First-principles data

## VRu3Si2 (No. 123), (1 1 0)-oriented surface, 6.2 Å thin film
DFT (r2SCAN) results
density of states N(E) averaged over approximately EF ± 0.2 eV: 0.463 states/eV per atom
largest on-site spin moment: 0.000 Bohr magnetons

## YNi2In (No. 194)
DFT (LDA) results
density of states N(E) averaged over approximately EF ± 0.2 eV: 0.685 states/eV per atom

## W2Al5 (No. 127), (1 0 0)-oriented surface, 4.6 Å thin film
HISS results
density of states N(E) averaged over approximately EF ± 0.2 eV: 0.359 states/eV per atom

## NbW6Mo5 (No. 71), (0 0 1)-oriented surface, 6.7 Å thin film
hybrid DFT (HSE06) results
density of states N(E) averaged over approximately EF ± 0.2 eV: 0.718 states/eV per atom

## LaAl2C2 (No. 164), (10-11)-oriented surface, 8.2 Å thin film
DFT (r2SCAN) results
density of states N(E) averaged over approximately EF ± 0.2 eV: 0.258 states/eV per atom

## Co5Pt2 (No. 12), (0 0 1)-oriented surface, 17.1 Å thin film
HSEsol results
density of states N(E) averaged over approximately EF ± 0.2 eV: 0.300 states/eV per atom
electron spin polarization in an energy window around EF: -23.85 %
largest on-site spin moment: 2.350 Bohr magnetons

## Ra2LaOsO6 (No. 225), (1 1 0)-oriented surface, 12.2 Å thin film
TM results
remark: not the ground state
density of states N(E) averaged over approximately EF ± 0.2 eV: 0.230 states/eV per atom
electron spin polarization in an energy window around EF: 3.83 %
largest on-site spin moment: 1.935 Bohr magnetons

## Au3Ag8 (No. 12), (1 0 0)-oriented surface, 4.4 Å thin film
DFT (r2SCAN) results
remark: doubtful
density of states N(E) averaged over approximately EF ± 0.2 eV: 0.297 states/eV per atom

## Fe5Ir (No. 123), (1 0 1)-oriented surface, 8.0 Å thin film
r2SCAN+rVV10 results
density of states N(E) averaged over approximately EF ± 0.2 eV: 0.632 states/eV per atom
electron spin polarization in an energy window around EF: -44.43 %
largest on-site spin moment: 3.310 Bohr magnetons

## Al, (10-11) film, about 11 Å thick, with Cu for the outermost Al
DFT (r2SCAN) results
density of states N(E) averaged over approximately EF ± 0.2 eV: 0.355 states/eV per atom

## VSn (No. 139)
rSCAN results
density of states N(E) averaged over approximately EF ± 0.2 eV: 0.733 states/eV per atom
Fermi-surface average of vF: 3.123 10⁵ m/s

## Ag2Cu3In (No. 8)
N12 results
density of states N(E) averaged over approximately EF ± 0.2 eV: 0.298 states/eV per atom

## BaPd2Au (No. 166)
DFT (LDA) results
density of states N(E) averaged over approximately EF ± 0.2 eV: 0.359 states/eV per atom
Fermi-surface average of vF: 7.736 10⁵ m/s

## Au2In, thin film exposing the (101) face, ~9 Å thick, outermost In replaced by Bi
DFT (r2SCAN) results
density of states N(E) averaged over approximately EF ± 0.2 eV: 0.371 states/eV per atom

## Zr2PdAl2 (No. 127), (1 0 0)-oriented surface, 16.2 Å thin film
DFT (PBEsol) results
density of states N(E) averaged over approximately EF ± 0.2 eV: 0.629 states/eV per atom

## β-ZrSi (Cmcm), (100) surface, 7.5 Å film
HISS results
density of states N(E) averaged over approximately EF ± 0.2 eV: 0.520 states/eV per atom

## ScRhCuAl (No. 216), (1 1 0)-oriented surface, 13.1 Å thin film
DFT (r2SCAN) results
density of states N(E) averaged over approximately EF ± 0.2 eV: 0.561 states/eV per atom

## HfTaSe2Te2 (No. 10), freestanding sheet, 3 layers thick
r2SCAN+D3(BJ) results
density of states N(E) averaged over approximately EF ± 0.2 eV: 0.437 states/eV per atom

## Ca3Y (P4/nmm), (100) surface, 9.4 Å film
WC results
density of states N(E) averaged over approximately EF ± 0.2 eV: 1.349 states/eV per atom

## L21 ScPd2Al, (1 1 0)-oriented surface, 4.5 Å thin film
DFT (r2SCAN) results
density of states N(E) averaged over approximately EF ± 0.2 eV: 0.575 states/eV per atom

## Sc2SbSe (R-3m), (10-10) surface, 10.2 Å film
DFT (PBEsol) results
density of states N(E) averaged over approximately EF ± 0.2 eV: 0.660 states/eV per atom

## Hf2NiC (No. 63), (1 1 0)-oriented surface, 13.1 Å thin film
DFT (PBEsol) results
density of states N(E) averaged over approximately EF ± 0.2 eV: 0.596 states/eV per atom

## SrCaAuAl (No. 38), (0 1 0)-oriented surface, 4.4 Å thin film
DFT (PBEsol) results
remark: doubtful
density of states N(E) averaged over approximately EF ± 0.2 eV: 0.727 states/eV per atom

## Pt3PdNi4 (P4mm), (110) surface, 9.5 Å film
optB88-vdW results
density of states N(E) averaged over approximately EF ± 0.2 eV: 1.581 states/eV per atom
electron spin polarization in an energy window around EF: -56.08 %
largest on-site spin moment: 0.806 Bohr magnetons